With hybrid DFT (HSE06), we obtain for Cd8ZrTi3O16 (P2) (remark: doubtful: it includes the strain energy of another functional's geometry) a formation energy referenced to the P4322 phases of Cd2TiO4 and Cd2ZrO4 of 3.656 meV/atom.